Calculated properties

Compound  Space group  Theory  εs
NbTi2O2N3  Cmcm  DFT (r2SCAN)  52.6